{"compound": "loss of one F atom from adsorbed IrF6 to the Ir(211) surface, leaving IrF5* and F*, at an aluminum precoverage of 3.7 atoms per nm²", "system": "surface cell area 1.09 nm²", "method": "optB88-vdW//rev-vdW-DF2", "remark": "the same calculation in rev-vdW-DF2 missed its lab check on clean surfaces' barriers; the surface itself rearranges; it may split as it lands", "forward barrier E_a,fwd, referenced to the adsorbed reactant [eV]": 0.00}
{"compound": "reaction MoCp(CO)2(NO)* → MoCp(CO)2* + NO* on Mo(110) precovered with 4.6 NH per nm²", "system": "surface cell area 1.75 nm²", "method": "RPBE//rev-vdW-DF2", "remark": "an adsorbed state may be short-lived; the saddle has no imaginary mode on a rigid slab; a lower path, on which other bonds change too, may exist", "forward barrier E_a,fwd, referenced to the adsorbed reactant [eV]": 0.84}